Calculated properties

Task: estimate the DFT-r2SCAN result for a (10-10)-oriented surface of NiRu [R-3m, no. 166] (3.8 Å film).
Answer: work function 4.70 eV

Task: estimate the DFT-r2SCAN result for substitutional vanadium on the titanium site (site 1 of 2) in W3Ti3C5 [Cm, no. 8] (1 in 9).
Answer: density of states within about 0.4 eV of the Fermi level 0.360 states/eV per atom

Task: estimate the MACE-MPA-0 (machine-learned potential) result for O substituting for N in Ti4BNS2 [P-3m1] (1 in 4).
Answer: substitution energy -1.15 eV

Task: estimate the DFT-HSE06 result for a (11-20)-oriented surface of AlInZnS4 [R3m, no. 160] (4.0 Å film).
Answer: calculated band gap 2.70 eV

Q: What does DFT (LDA) give for a (10-10)-oriented surface of Hg2Na [P6/mmm, no. 191] (9.0 Å film) (remark: doubtful: it includes the strain energy of another functional's geometry)?
A: The surface energy is 0.70 J/m².

Q: What does PBE+D3(BJ) give for an ultrathin sheet of Mo3S4Se2 [Cm, no. 8] (2 layers) (remark: doubtful)?
A: The ionization potential is 5.27 eV.

Q: What does DFT (LDA) give for a (100)-oriented surface of SnAlN2Br [I-4m2, no. 119] (5.5 Å film)?
A: The work function is 5.50 eV.

Q: What does RPBE give for substitutional phosphorus on the selenium site in a sheet of Zr2HfSe6 (1 in 24)?
A: The calculated widest gap near the Fermi level is 0.257 eV and the calculated gap between filled and empty levels is 0.000 eV.